First-principles data

Formula; Space group; System; Method; Result
Po3O4Te2; R-3m; -; r2SCAN+rVV10; volume 20.3 Å³/atom
Mn9Pd10Pb; P4/mmm; -; r²SCAN; volume 15.2 Å³/atom
CsAuI2Cl; I4/mmm; -; DD-r2SCANH with spin-orbit coupling; calculated band gap 0.99 eV
LaFeO3 perovskite; Pnma; element: Fe; PBEsol+U+V; "mean U by linear response 6.18 eV; mean V to the ligands by linear response 0.93 eV; d share of the valence-band top by PBEsol+U+V 12 %"
GdScSi; P4/nmm; -; r2SCAN+rVV10; energy of formation -0.73 eV/atom
MnSn3Se4; R3; -; r²SCAN; calculated least direct gap 1.04 eV
W2FeNiB2; Pmn2_1; treated as non-magnetic; r²SCAN; energy of formation -0.31 eV/atom
Dy4N2Se3; C2/m; -; r²SCAN; energy of formation -2.13 eV/atom